First-principles data

Mo<sub>2</sub>FeRbO<sub>8</sub> (#164), ε_[1-100] = -3%, uniaxial; DFT-LDA; mean transverse strain ε<sub>trans</sub> 2.758 %
rock-salt LaSe; MS2 (remark: without LO-TO splitting); highest phonon wavenumber at q = 0 (without LO–TO splitting) 184 1/cm
Ga3As2Sb (I-4m2); DFT (PBE); formation energy from the elements -0.25 eV per atom
Ga<sub>2</sub>InScO<sub>6</sub> (#146), -3.6% strain along the [1-100] axis, no transverse cell relaxation; DFT (PBEsol); CBM effective mass 0.31 m0